r²SCAN+rVV10 predicts that B2O3-GeO2-SiO2-ZnO glass (25.4 mol% GeO2, 25.4 mol% SiO2 and 8.5 mol% ZnO, balance B2O3) (remark: a learned potential made the glass; the cells have voids) has an optical relative permittivity ε_opt of 2.29 and a zero-frequency dielectric constant of 4.29. r²SCAN+rVV10 predicts that amorphous Sb36As28Se36 (remark: a learned potential made the glass) has an optical relative permittivity ε_opt of 14.6 and a zero-frequency dielectric constant of 27.7. r²SCAN+rVV10 predicts that SiOxNy glass (N/(N+O) = 0.78) (remark: a learned potential made the glass) has an optical relative permittivity ε_opt of 3.70 and a zero-frequency dielectric constant of 7.63. r²SCAN+rVV10 predicts that HfO2-Al2O3-ZrO2-SiO2 glass (15.6 mol% ZrO2, 11.1 mol% Al2O3 and 6.7 mol% SiO2, balance HfO2) (remark: a learned potential made the glass) has an optical relative permittivity ε_opt of 4.04 and a zero-frequency dielectric constant of 17.2. r²SCAN+rVV10 predicts that Si0.78B0.14Ca0.08OxNy glass (N/(N+O) = 0.78) (remark: a learned potential made the glass) has an optical relative permittivity ε_opt of 3.66 and a zero-frequency dielectric constant of 8.43. r²SCAN+rVV10 gives SnO2-Ga2O3-Al2O3 glass (13.1 mol% Ga2O3 and 11.9 mol% Al2O3, balance SnO2) (remark: a learned potential made the glass) an optical relative permittivity ε_opt of 3.94 and a zero-frequency dielectric constant of 13.1. r²SCAN+rVV10 predicts that amorphous Ge32Sb27Se41 (remark: a learned potential made the glass) has an optical relative permittivity ε_opt of 16.5 and a zero-frequency dielectric constant of 29.4. r²SCAN+rVV10 predicts that SnO2-In2O3-SiO2-Ga2O3 glass (21.4 mol% SiO2, 10.7 mol% In2O3 and 8.3 mol% Ga2O3, balance SnO2) (remark: a learned potential made the glass) has an optical relative permittivity ε_opt of 3.79 and a zero-frequency dielectric constant of 12.3. r²SCAN+rVV10 predicts that Nb2O5/ZrO2/Ga2O3-doped TiO2 glass (9.8 mol% Nb2O5, 8 mol% ZrO2 and 5.2 mol% Ga2O3) (remark: a learned potential made the glass) has an optical relative permittivity ε_opt of 5.23 and a zero-frequency dielectric constant of 29.0. r²SCAN+rVV10 gives Ge5S13Se56Si26 glass (remark: a learned potential made the glass) an optical relative permittivity ε_opt of 4.75 and a zero-frequency dielectric constant of 6.18. r²SCAN+rVV10 predicts that Zr0.54Y0.46OxNy glass (N/(N+O) = 0.05) (remark: a learned potential made the glass) has an optical relative permittivity ε_opt of 4.39 and a zero-frequency dielectric constant of 20.9. r²SCAN+rVV10 gives Zr0.54Si0.35Hf0.11O2 glass (remark: a learned potential made the glass) an optical relative permittivity ε_opt of 3.79 and a zero-frequency dielectric constant of 16.8.